Simulation summary

Compound	Symmetry	Case	Functional	Remark	Result	lab value
Ca$_{4}$CTeI$_{2}$	#12	-	DFT (PBE)	-	lowest optical phonon at the zone centre (negative if imaginary) 50.65 cm⁻¹	-
TiSn$_{3}$S$_{8}$	#166	bismuth dopant on a tin site (Bi$_{Sn}$), 1 in every 6 substituted	HSE06 hybrid DFT	-	computed gap between filled and empty levels 0.000 eV	-
Cr$_{3}$Te$_{4}$	#12	(0 0 1) facet, slab thickness = 12.3 Å	DFT (PBE)	-	density of states within about 0.2 eV of the Fermi level 0.452 states/eV per atom; spin polarisation near the Fermi level 87.06 %; largest spin moment on one atom 3.351 μB	-
VTa3Si4	Pmm2	-	r2SCAN meta-GGA	-	density of states within about 0.4 eV of the Fermi level 0.387 states/eV per atom	-
monoclinic HfO$_{2}$	-	(0 0 1) facet, slab thickness = 5.2 Å	DFT (PBE)	-	mean distance to the nearest neighbour 1.992 Å; distance between the film's outermost nuclei 4.493 Å; shortest distance between two atoms 1.981 Å	-
phenacite-type Ge$_{3}$N$_{4}$	-	(0001) facet, slab thickness = 7.8 Å	DFT (PBEsol)	doubtful: it includes the strain energy of another functional's geometry	surface energy 2.13 J/m2	-
CuZnO2	P3m1	-	vdW-DF2	-	density of states within about 0.4 eV of the Fermi level 0.688 states/eV per atom	-
Rh	-	(1 1 1) facet, slab thickness = 8.8 Å	DFT (PBEsol)	-	density of states within about 0.2 eV of the Fermi level 1.609 states/eV per atom	-
ordered W$_{0.25}$Mo$_{0.75}$S$_{0.25}$Te$_{1.75}$	#6	chlorine dopant on a sulfur site (Cl$_{S}$), 1 in every 4 substituted	r2SCAN meta-GGA	-	density of states within about 0.4 eV of the Fermi level 0.295 states/eV per atom	-
alpha-Bi	-	(0001) facet, slab thickness = 11.6 Å	DFT (PBEsol)	doubtful	work function 4.26 eV	Bi (α-As type, R-3m): work function = 4.3 eV
SnSiTe	-	germanium dopant on a silicon site (Ge$_{Si}$) in a sheet, Ge doping level: 25%	DFT (PBEsol)	-	height between the outermost atoms 7.751 Å; mean distance from the doped site to its 4 nearest neighbours 2.647 Å; change in area per atom 2.610 %	-
ordered Ge$_{0.875}$Si$_{0.125}$	#160	neutral interstitial hydrogen atom (H$_{i}$), supercell size: 32 atoms, chemical potential limit: Si-rich	DFT-LDA	doubtful: it includes the strain energy of another functional's geometry	formation energy 0.83 eV	-
In$_{4}$Ga$_{2}$P$_{3}$Sb$_{2}$As	#8	-	DFT (PBEsol)	-	volume 26.7 Å³/atom	-
W$_{2}$Ge$_{3}$	#139	neutral germanium antisite on the tungsten site (Ge$_{W}$), 25-atom supercell	DFT (PBEsol)	-	mean outward shift of the defect site's first shell of neighbours 0.064 Å; largest shift of a host atom 0.121 Å	-
SnSi$_{5}$C$_{6}$	#156	neutral carbon vacancy (V$_{C}$) (site 4 of 6), 48-atom cell, μ$_{i}$ = μ$_{i}$(pure element)	PET-OMat-S+D3(BJ) (machine-learned potential)	-	formation energy 3.35 eV	-
Ga$_{3}$P$_{2}$As	#156	-	DFT (PBE)	doubtful: it includes the strain energy of another functional's geometry	formation energy -0.36 eV/atom	-